DFT results

With DFT-r2SCAN, we obtain for SrTi4(AsO4)6 in R-3 a formation energy of -2.16 eV/atom.